Calculated properties

With r²SCAN + T-matrix and Boltzmann transport, we obtain for the Zn_{i} defect in 4H-SiC (4H host, orientation-averaged, 1×10²⁰ defects per cm³ in charge state +2, scattering by free electrons and holes omitted) (remark: this method missed its lab check on dopants that give free carriers; the defect's scattering is probably a little low) a lattice thermal conductivity at 200 K of 287 W/(m K), a lattice thermal conductivity at 400 K of 128 W/(m K) and a lattice thermal conductivity at 600 K of 87.9 W/(m K).